{"compound": "Al replacing Ti in the TiN(001)/m-ZrO2(010)/TiN(001) MIM stack", "system": "site in the electrode's interface layer (interface 1), CN(N) = 5, CN(O) = 1, 9.2×10¹³ cm⁻²", "method": "DFT (PBEsol)", "remark": "one site in one model; not checked against measurements", "formation energy at the electrode's Fermi level (against fcc Al and hcp Ti) [eV]": 1.60}
{"compound": "Si-substituted Ti site in an a-HfO2 stack with TiN(001) electrodes on both sides and 5.2 more O per square nanometre", "system": "0.9 angstrom from the electrode's outer atomic plane at interface no. 1, bonding partners 5 N and 1 O, 8.6×10¹³ per square centimetre", "method": "r2SCAN meta-GGA", "remark": "one site in one model; the defect moves or rebonds away from this site; includes another atom's leaving its site; not checked against measurements", "formation energy at the electrode's Fermi level (against Si and hcp Ti) [eV]": 1.18}
{"compound": "an O vacancy in a stack of amorphous HfO2 between Ru(0001) electrodes", "system": "2.3 Å from the electrode's outer plane at interface 2, at a site bonded to 3 Hf + 1 Ru, 10.5×10¹³ per cm²", "method": "DFT (PBEsol)", "remark": "one site in one model; the defect moves or rebonds away from this site; includes another atom's leaving its site; not checked against measurements", "formation energy at the electrode's Fermi level (against O2 molecules) [eV]": 3.81, "scavenging energy to move this site's O into the electrode (negative if favourable) (between the electrode's inner atoms) [eV]": 4.60, "energy to move this site's O to the nearer interface (negative if favourable) [eV]": 0.61}
{"compound": "Mo on Al's site in a stack of amorphous Al2O3 between Mo(110) electrodes with 6.2 more O per nm²", "system": "1.9 Å from the outer electrode plane, interface 1, nearest neighbours 5 O, 8.9×10¹³ per cm²", "method": "DFT (PBEsol)", "remark": "one site in one model; includes another atom's leaving its site; includes a wider rearrangement of the stack; not checked against measurements", "formation energy at the electrode's Fermi level (against bcc Mo and fcc Al) [eV]": 1.95}
{"compound": "substitutional N at the O site in orthorhombic Hf0.5Zr0.5O2 between TiN(111) electrodes with an excess of 5.6 O per nm²", "system": "6.3×10¹³ defects/cm² in orthorhombic Hf0.5Zr0.5O2, on sites bonded to 2 Hf and 1 Zr, 6.3 Å from the electrode's outermost atomic layer at interface 1", "method": "r2SCAN meta-GGA", "remark": "one site in one model; the defect moves or rebonds away from this site; not checked against measurements", "formation energy at the electrode's Fermi level (against N2 molecules and O2 molecules) [eV]": 2.30}
{"compound": "substitutional H at the O site in an amorphous HfO2 stack between TaN(001) electrodes", "system": "1.7 angstrom from the electrode's outer atomic plane at interface no. 1, bonding partners 3 Hf and 1 Ta, 8.0×10¹³ per square centimetre", "method": "LAK", "remark": "one site in one model; not checked against measurements", "formation energy at the electrode's Fermi level (against H2 molecules and O2 molecules) [eV]": 5.97}
{"compound": "C on O's site in a stack of amorphous HfO2 between W(110) electrodes with 6.2 more O per nm²", "system": "1.0 angstrom from the electrode's outer atomic plane at interface no. 1, bonding partners 1 Hf and 2 W, 8.8×10¹³ per square centimetre", "method": "HSE06 hybrid DFT", "remark": "one site in one model; not checked against measurements", "formation energy at the electrode's Fermi level (against graphite and O2 molecules) [eV]": 4.03}
{"compound": "oxygen vacancy defect in an amorphous Al2O3 capacitor with top and bottom TaN(001) electrodes and 4.8 more oxygen atoms per nm²", "system": "interface #1, 7.8 Å from the electrode's outermost atomic layer, in amorphous Al2O3, CN = 3 (Al), 8.0×10¹³/cm²", "method": "HSE06 hybrid DFT", "remark": "one site in one model; includes a wider rearrangement of the stack; a lone defect's would differ; not checked against measurements", "formation energy at the electrode's Fermi level (against O2 molecules) [eV]": 5.45, "scavenging energy to move this site's O into the electrode (negative if favourable) (between the electrode's inner atoms) [eV]": 4.98, "energy to move this site's O to the nearer interface (negative if favourable) [eV]": 3.09}